| compound | space group | case | theory | remark | kink creation energy [meV] | inverse linear density of thermal kinks estimated at 25 °C with no kink–kink interaction [nm] | inverse linear density of thermal kinks estimated at 200 °C with no kink–kink interaction [nm] | inverse linear density of thermal kinks estimated at 400 °C with no kink–kink interaction [nm] |
|---|---|---|---|---|---|---|---|---|
| Ir | Fm-3m | kink in the close-packed type-B ledge, whose riser is a triangular microfacet, on the (111) surface, using the kinked (9 11 5) surface without reconstruction, kink separation 6.8 Å, terraces of width 7.8 Å | GGA-PBEsol | the same calculation in r2SCAN+rVV10 missed its lab check; not converged with the slab's thickness or the k-mesh | 363 | 190000 | 1000 | 71 |
| Pt | Fm-3m | kink in the close-packed type-B ledge, whose riser is a triangular microfacet, on the (111) surface, using the kinked (17 19 9) surface without reconstruction, kink separation 12.5 Å, terraces of width 8.0 Å | RPBE on rescaled PBEsol geometries | the same calculation in r2SCAN+rVV10 missed its lab check; not converged with the slab's thickness or the k-mesh | 212 | 530 | 25 | 5.6 |